r2SCAN run on a-InGaZnO (In:Ga:Zn = 5:1:6), In atom (bonded to 6 O; 3.80 Å from the defect) at an O vacancy with one H 3.3 Å away (charge -1; as H on metal; the missing O was bonded to 2 In and 2 Zn; the metals nearest to the vacant site are In at 1.6 Å, Zn at 1.8 Å, Zn at 2.0 Å, Zn at 2.3 Å and Zn at 3.6 Å) (remark: such values missed their lab check, which had only other elements; a learned potential made the glass; it may ionize in a larger cell; metals trap two of the electrons, and in HSE06 such forms are almost never as stable as charge +1; the sign means little, as η is near 1) finished: ¹¹⁵In quadrupolar coupling constant C_Q = 168 MHz, electric-field-gradient (EFG) asymmetry η = 0.96
PBEsol run on Ru2Al3 (space group No. 139), C atoms randomly occupying interstitial sites, N_defects/N_sites = 6.0/100 finished: shortest C–C distance = 3.09 angstrom, minimum interatomic distance r_min for C-Ru pairs = 2.08 angstrom, minimum interatomic distance r_min for C-Al pairs = 1.90 angstrom, shortest Ru–Ru distance = 2.92 angstrom, minimum interatomic distance r_min for Ru-Al pairs = 2.47 angstrom, shortest Al–Al distance = 2.55 angstrom
DD-r2SCAN + one-dimensional multiphonon theory with HSE06 coupling run on InGaZnO4 (space group No. 10), defect pair of substitutional F on the O site and substitutional W on the In site, cation-ordered model, In site with 6 nearest-neighbour O averaging 2.19 Å, O site with 1 Ga and 3 In nearest neighbours averaging 2.15 Å, net spin moment 1 μB for charge +3 and 2 μB for charge +2 (remark: the pair isn't bound at some charges; from an extrapolated curve; other routes probably dominate; such values missed their lab check badly, and real capture can be far faster) finished: direct non-radiative multiphonon capture cross-section for electrons at 300 K, defect initially in charge state +3 = 1.5e-15 cm²
r2SCAN+rVV10 run on a free-standing (10-10) film of 6 cation layers cut from wurtzite (P63mc) AlN, 3×2 cell, bare, doped with 1 Sc for Al per 92 Å² cell, dopants in the outermost cation layer (remark: this method missed its lab check) finished: segregation energy from the film center, negative if favorable = -1.140 eV per Sc
HSE06 run on alpha-quartz SiO2 (space group P3221), S on O's site next to Sn on Si's site, charge +3, spin 1/2, about C1 symmetry, nucleus: Sn with 3 O at 1.91 to 2.24 Å and 1 Si at 2.62 Å, part of the defect, 3.54 Å from the atom with the most spin finished: net spin within the atom's Voronoi cell = 0.001 electrons, p contribution to the site's PAW-sphere spin magnetisation = 0.001 electrons, atomic d spin population ρd (PAW sphere) = 0.001 electrons
optB88-vdW//rev-vdW-DF2 run on reaction SiH3CH3* → CH3* + SiH3* on Si-terminated PtSi(011) (axes b < a < c) precovered with 5.1 F per nm², periodic surface cell of 1.58 square nanometres (remark: not checked against measurements; it may split as it lands; the surface itself rearranges; the layer rearranges into a higher form than its reference, and a lower one may exist) finished: reaction energy with each species adsorbed separately = 0.02 eV
optB88-vdW//rev-vdW-DF2 run on reaction Al(CH3CH(CH2)CH3)3* + Ni(tmeda)Cl2* → Al(CH3CH(CH2)CH3)3Cl* + Ni(tmeda)Cl* on Al-terminated Ni2Al3(10-11), tmeda: tetramethylethylenediamine (remark: this method puts whole depositions too far uphill) finished: reaction energy with each species adsorbed separately = -0.50 eV
harmonic transition-state theory on optB88-vdW//rev-vdW-DF2 run on reaction Si2Cl6* → 2 SiCl3* on Co/Si-terminated CoSi(100) precovered with 1.3 iPr-amd per nm², 1.56 nm² cell, iPr-amd: N,N'-diisopropylacetamidinate (remark: the same calculation in rev-vdW-DF2 missed its lab check on clean surfaces' barriers; only an estimate, as no saddle converged; may be too fast, as any rise to the separated fragments isn't counted) finished: log10 k_fwd (s⁻¹) at 200 °C = 6.0, log10 k_fwd (s⁻¹) at 300 °C = 7.1, log10 k_fwd (s⁻¹) at 400 °C = 7.9, log10 γ (reaction probability per gas-phase collision with the surface, no blocking by the layer, 300 °C) = 0.0
r2SCAN+rVV10 run on hydroxylated monoclinic HfO2(-111) with terminal and bridging OH densities of 2.3 and 2.3 nm⁻² respectively, loss peak (mostly the O-H stretch of OH bonded to Hf) in the infrared difference spectrum (after less before, reacting groups only, field normal to the surface, 20 cm-1 line width) of the step O-H* + RuCp2 → O-Ru(C5H5)* + CpH, slab model with a cell area of 1.3 nm² (remark: such values missed their lab check in r2SCAN+rVV10; the product may have lower forms) finished: harmonic vibrational frequency = 3813 cm-1
rev-vdW-DF2 run on NH2NH adsorbed on Ru(0001) with a precoverage of 9.8 CO nm⁻², periodic surface cell of 1.02 square nanometres (remark: this method missed its lab check on clean surfaces) finished: energy of formation from NH3(g) and H2(g) = -0.35 eV, ΔΔE_ads vs. clean surface (positive = weaker binding) = -0.39 eV
HSE06 (relaxed in HSE06) run on V_O in amorphous In-Zn-O (In:Zn = 1:2 at. ratio), 156-atom cell, configuration 5 (remark: a learned potential made the glass; not checked against measurements; corrected for the glass's own relaxation) finished: long-range migration enthalpy Em from the ground-state site, q = +2 = 1.55 eV
DD-RSH-CAM run on CdI2-type HfS2, substitutional Pb on the Hf site (remark: spin-orbit coupling matters here, and is left out; a lower state may be missing; a charge may not be stable) finished: (0/-) defect level above the top of the valence band = 1.04 eV, (0/-) defect level below the bottom of the conduction band = 1.03 eV
r2SCAN run on a-InGaZnO (In:Ga:Zn = 2:3:1), O atom (bonded to 1 In and 2 Ga; to 1 In, 2 Ga and 1 Zn without the defect; 2.38 Å from the defect) at interstitial H (charge +1; as a hydroxyl; nearest metals Zn at 2.5 Å, In at 2.7 Å, Zn at 2.7 Å, In at 2.8 Å and Ga at 3.1 Å) (remark: not checked against measurements; a learned potential made the glass; includes a lasting rearrangement of the glass; without the cell's charged background, about 0.2 eV higher per unit of positive charge; with the core hole its sign may differ) finished: initial-state ΔBE(O 1s) vs. the O mean in the defect-free film = -0.70 eV, ΔEB(O 1s, initial state) with respect to the same site in the defect-free cell = -0.20 eV
r2SCAN on r2SCAN+rVV10 geometries run on clean bixbyite Y2O3(111) surface, surface Y atom (bonded to 5 O, and to O of the adsorbate; 0.8 Å below the adsorbate-free surface's top heavy atom; one of 2 alike) beside reacted MeOH (split into CH3O (on Y) and H (on O)), surface coverage 0.52 nm⁻² (remark: other products may be lower) finished: Y Bader charge (ground state) = 2.23 e, atoms-in-molecules (AIM) charge on Y with the core vacancy present and its charge counted = 2.55 e
RPBE at r2SCAN's lattice run on 4H-SiC (space group P63mc), Ga on Si's site next to Si on C's site, 4H polytype, charge 0, Cs symmetry finished: ⟨d(Si–Si)⟩ over 3 Si neighbors of the defect Si = 2.156 angstrom
transition-state theory on r2SCAN+rVV10 run on Si(001)-(2×1) with SB steps having rebonded edges and H passivation away from the reaction site, reaction Ge2H6(g) → Ge2H5* + H* (dissociative adsorption) at the two atoms of the upper terrace's last dimer (bare Si and bare Si), 4.73 nm² simulation cell (remark: this method missed its lab check on barriers) finished: log10(rate/s⁻¹) per free site from the gas at 1 Torr, 400 °C = 2.3, log10(rate/s⁻¹) per free site from the gas at 1 Torr, 600 °C = 2.1, log10(rate/s⁻¹) per free site from the gas at 1 Torr, 800 °C = 2.0, log10(rate/s⁻¹) per free site from the gas at 1 Torr, 1000 °C = 2.0, log₁₀ of the first-order rate constant for reaction from the adsorbed state, in s⁻¹, at 400 °C = 11.1, log₁₀ of the first-order rate constant for reaction from the adsorbed state, in s⁻¹, at 600 °C = 11.3
LC-ωPBE-D3(BJ)/SMD//B3LYP-D4 run on F⁻-induced Mo–O bond scission in the MoO3 model cluster MoO2(OH)-OMoO2OH in water, 1 explicit waters added, 1 mol/L etchant, incoming group attaches to the metal first (remark: this method missed its lab check; includes the metal's uptake of water; the metal may hold too few waters; with so few waters the separated reactants lie too high, so the etchant seems too reactive; forms with a further bridge, which can be much lower, were left out) finished: free energy of the pre-reaction complex with respect to the isolated reactants at 25 °C = -52.4 kJ/mol, G_rel of the Mo–F bond-forming, H-transfer transition state TS1 (25 °C, zero at separated reactants) = -42.2 kJ/mol, G_rel of the intermediate after coordination of a new non-water ligand to the metal and before bond cleavage (25 °C, reference: separated reactants) = -71.0 kJ/mol, free energy of the second transition state (Mo–O bond breaking and 2 hydrogen transfers) with respect to the isolated reactants at 25 °C = -35.3 kJ/mol, ΔG of the product complex vs. separated reactants (25 °C) = -52.5 kJ/mol
PBE0-D3(BJ) on r2SCAN+rVV10 geometries run on amorphous As2Se3, reaction Se-Se + H2O → Se-OH + H-Se of one molecule with one Se-Se bond, at the bond with the lowest transition state found (remark: barely checked against measurements; a learned potential made the glass; probably about 0.2 eV too low, to judge by coupled cluster on molecules) finished: Ea (from the molecule's lowest state next to the bond) = 1.40 eV
ωB97M-V/SMD//B3LYP-D4 run on aqueous AlCl2(H2O)-SbH2 + HCl reaction (Al–Sb cleavage, AlSb cluster model), 3 extra explicit H2O, [preassociated etchant] = 1 M, direct route, no adduct (remark: this method missed its lab check; includes the metal's uptake of water; the metal may hold too few waters) finished: free energy of the pre-reaction complex with respect to the isolated reactants at 25 °C = 5.6 kJ/mol, free energy of activation for step 1 (hydrogen transfer) relative to the separate reactants at 25 °C = 40.3 kJ/mol, Gibbs free energy of the intermediate (bond intact, no new ligand other than water on the metal) relative to the separated reactants at 25 °C = -71.1 kJ/mol, free-energy barrier height of TS2 vs. free reactants (Al–Cl made, Al–Sb broken), 25 °C = -8.2 kJ/mol, ΔG of the product complex vs. separated reactants (25 °C) = -89.1 kJ/mol
binary-encounter-Bethe (BEB) theory on G0W0 levels//ωB97X-D3(BJ) run on gaseous B(OH)2, name: dihydroxoboron (remark: not checked against measurements) finished: total electron ionization cross section at 70 eV = 5.66 Å², total electron ionization cross section at 100 eV = 5.72 Å², total electron ionization cross section at 200 eV = 4.81 Å², total electron ionization cross section at 500 eV = 2.97 Å², total electron ionization cross section at 1000 eV = 1.84 Å²
PBEsol run on silicon adatom on the silicon-terminated (112) face of WSi2 (C11b), outermost atoms shifted to the lowest-energy configuration found without enlarging the as-cut cell (remark: not checked against measurements; this form of the face wouldn't be stable in equilibrium; may not be converged with the cell's size) finished: effective formation energy, measured from the perfectly stoichiometric bulk crystal at 300 °C = 0.10 eV
rev-vdW-DF2 run on the reaction AlI3* → AlI2* + I* on Al-terminated θ-CuAl2(001) precovered with 15.7 Al per nm², 1.46 nm² cell (remark: this method missed its lab check on clean surfaces' barriers) finished: ETS − E(gas-phase reactant) = -1.83 eV
r2SCAN run on GaN (space group No. 186), ordered Sc-for-Ga substitution (1 per 4 Ga sites), hexagonal wurtzite, P3m1-symmetric Ga3ScN4 cell with no net charge, containing pure Sc (0001) atomic layers (remark: a metastable form, as the cell has a lower one with no load) finished: mean lattice parameter ⟨a⟩ (host-cell basis) = 3.261 angstrom, average lattice parameter c referred to the host unit cell = 5.282 angstrom
PBEsol on r2SCAN geometries run on MoS2, recoiling S atom, 2H polytype, bonded to 3 Mo, 150-atom cell at 0 K, at r2SCAN+rVV10's lattice, kicked about 3° off [10-10], 65° from pointing at a bonded neighbour, on a line that passes 1.4 Å from the Mo atom 3.7 Å ahead, one trajectory after a recoil of 15.7 eV (remark: not checked against measurements) finished: excess energy of the relaxed damaged cell over the undamaged cell = 5.55 eV
HSE06 run on YAl3N4 (space group Cm), Er on Y's site, an ordered alloy (remark: the host's gap may be too narrow; 4f levels left out) finished: (+/0) defect level above the top of the valence band = 0.44 eV, (+/0) defect level below the bottom of the conduction band = 3.29 eV
r2SCAN run on In-Zn-O in the amorphous phase (In:Zn at. ratio 2:1), Zn atom (bonded to 4 O; 2.42 Å from the defect) at an O vacancy holding two H (charge +2; as one H on metal and a hydroxyl; the missing O was bonded to 4 In; nearest metals In at 1.9 Å, In at 2.4 Å, In at 2.5 Å, In at 2.9 Å and Zn at 3.5 Å) (remark: not checked against measurements; a learned potential made the glass; without the cell's charged background, about 0.2 eV higher per unit of positive charge; with the core hole its sign may differ) finished: initial-state ΔBE(Zn 1s) vs. the Zn mean in the defect-free film = -0.26 eV, ΔEB(Zn 1s, initial state) with respect to the same site in the defect-free cell = 0.21 eV
RPBE on r2SCAN geometries run on Na interstitial in a-Ta39Al14N47, optimized from starting points in the largest free-volume pockets, avg. over sites (remark: not checked against measurements; a learned potential made the glass) finished: formation energy in the Na-rich limit (bulk Na reference) = 1.25 eV
PBEsol run on 8-formula-unit perovskite BaZrO3 cell containing 2 La in place of Ba and 1 vacant Ba site, lowest-energy ordering sampled, stress-free Pm structure, pseudocubic axes labeled so that a ≤ b ≤ c (remark: not checked against measurements) finished: unit cell parameter a = 4.129 angstrom, lattice parameter b = 4.133 angstrom, unit-cell edge length c = 4.148 angstrom, V/f.u. = 70.77 Å3, average cation–anion–cation bond angle between linked octahedra = 162.8 degrees
optB86b-vdW on r2SCAN geometries run on Nb4N3 (space group I4/mmm), Cd migration by the vacancy mechanism, on Nb's site, paired with a vacancy of Nb (remark: not checked against measurements) finished: vacancy–solute binding energy, positive for attraction = 0.31 eV
PBEsol on HSE06 geometries run on A-type La2O3, substitutional Zn on the La site, charge +2, spin 3/2, about C3v symmetry, nucleus: La with 7 O at 2.35 to 2.80 Å, 2.77 Å from the atom with the most spin, mean of 6 alike (remark: a lower, rearranged state exists; the ground state is unsure; the isotropic part lacks core polarization) finished: A_iso(¹³⁹La) = -5.11 MHz, ¹³⁹La dipolar hyperfine term A_dip (A∥ = A_iso + 2A_dip) = -0.61 MHz
DD-RSH-CAM run on rhombohedral BaTiO3 (space group R3m), Be on Ba's site finished: Be–O nearest-neighbour bond length for charge +2 = 1.53 angstrom, displacement of Be from the lattice site in charge state +2 = 1.47 angstrom, Be–O nearest-neighbour bond length for charge 0 = 1.55 angstrom, displacement of Be from the lattice site in charge state 0 = 1.56 angstrom
r2SCAN + harmonic transition-state theory run on additional F atom in a-Mo2C, mean across supercells, quantum tunneling not included (remark: not checked against measurements; a site's energy may be too low, if the glass itself settled; a most stable site has a host atom moved to another place, and a lower one may have been missed; an unconverged hop may be higher; for H in metallic glasses such barriers are mostly above the measured ones; a learned potential made the glass; may be off by several orders of magnitude) finished: common logarithm of the diffusion coefficient D (m² s⁻¹) at 25 °C = -44.6, common logarithm of the diffusion coefficient D (m² s⁻¹) at 100 °C = -37.0, common logarithm of the diffusion coefficient D (m² s⁻¹) at 400 °C = -23.6